DFT results

Q: What does DFT-PBE give for Pb3ZrTi2O9 [Cmmm] (at 8 GPa)?
A: The electron effective mass is 0.67 mₑ.

Q: What does optB88-vdW give for CsRbClI [P4mm] (-2.4% biaxial strain in the (001) plane)?
A: The electron effective mass is 0.38 mₑ.

Q: What does DFT-PBEsol give for Zn2As2O7 [C2/m] ((010) in-plane biaxial strain of +2%, no out-of-plane cell relaxation)?
A: The electron effective mass is 0.26 mₑ.

Q: What does LAK give for AgHgAsS3 [Cc] (under biaxial strain of -1.5% in the (001) plane)?
A: The electron effective mass is 0.77 mₑ.

Task: estimate the DFT-r2SCAN result for ordered Sn0.25Si0.75O2 [P3].
Answer: electron effective mass 0.75 mₑ

Q: What does r2SCAN+D3(BJ) give for In3GaTeSe3 [Pm] (under biaxial strain of -2.25% in the (001) plane)?
A: The electron effective mass is 0.15 mₑ.

Q: What does PW91 give for Y3NbO7 [Cmmm] (at 5 GPa) (remark: doubtful)?
A: The electron effective mass is 0.88 mₑ.

Task: estimate the DFT-r2SCAN result for a free-standing 2D crystal of ordered GaSe0.5S0.5 (+3% equibiaxial in-plane strain).
Answer: electron effective mass 0.19 mₑ

Q: What does DFT (LDA) give for the lithium carbide LiC [Immm]?
A: The electron effective mass is 0.54 mₑ.

Task: estimate the DFT-r2SCAN result for the gold scandium selenide AuScSe2 [P3m1] (remark: doubtful: the gap is so narrow that the bands may be inverted).
Answer: electron effective mass 0.05 mₑ

Task: estimate the DFT-PBE result for ordered MnS0.5Se0.5 [C222].
Answer: electron effective mass 1.19 mₑ

Q: What does DFT-PBEsol give for ordered ZnS0.6Se0.4 [R3m] (1 GPa)?
A: The electron effective mass is 0.14 mₑ.

Task: estimate the DFT-PBEsol result for the magnesium cadmium aluminum oxide MgCdAl4O8 [F-43m] (using the MgZnAl4O8 cell parameters).
Answer: electron effective mass 0.36 mₑ

Q: What does DFT-PBEsol give for Na2Ge2Cl3Br3 [P-4m2] (remark: doubtful: the gap is so narrow that the bands may be inverted)?
A: The electron effective mass is 0.05 mₑ.

Q: What does PW91 give for the strontium hafnium tin oxide Sr2HfSnO6 [P4/m]?
A: The electron effective mass is 0.45 mₑ.

Task: estimate the DFT (LDA) result for the lithium tantalum niobium oxide Li2TaNbO6 [R3] ([0001] axis strained uniaxially by +2.4%).
Answer: electron effective mass 1.10 mₑ

Q: What does PBE+D3(BJ) give for the cesium mercury telluride Cs2HgTe2 [Pbam] (using the Cs2HgSe2 cell parameters)?
A: The electron effective mass is 0.45 mₑ.

Task: estimate the DFT-r2SCAN result for the lanthanum zinc titanium oxide La2ZnTiO6 [R-3] (remark: doubtful).
Answer: electron effective mass 2.20 mₑ

Q: What does GFN1-xTB (tight binding) give for ordered Ge0.4Si0.6 [R3m] (under biaxial strain of +3% in the (0001) plane) (remark: doubtful: the gap is so narrow that the bands may be inverted)?
A: The electron effective mass is 0.33 mₑ.

Q: What does PBE+D4 give for Cd3ZnTe2Se2 [Pm] (under biaxial strain of -2.25% in the (001) plane)?
A: The electron effective mass is 0.06 mₑ.

Q: What does DFT-PBE give for the yttrium indium nitride Y3In5N8 [Cmm2] ((001) in-plane biaxial strain of +2.4%, no out-of-plane cell relaxation)?
A: The electron effective mass is 0.15 mₑ.

Task: estimate the PBE+D3(BJ) result for SnSSe [C2/m] (remark: doubtful).
Answer: electron effective mass 0.33 mₑ

Task: estimate the DFT-PBEsol result for the zirconium molybdenum oxide ZrMoO5 [Pm] (under biaxial strain of -1% in the (010) plane) (remark: doubtful).
Answer: electron effective mass 0.89 mₑ

Measurements on unstrained SnO2 (P42/mnm) find an electron mass of 0.3 m_e (density-of-states).
Q: What does DFT-PBE give for anatase-type SnO2 [I41/amd] (on the lattice of ZrO2)?
A: The electron effective mass is 0.17 mₑ.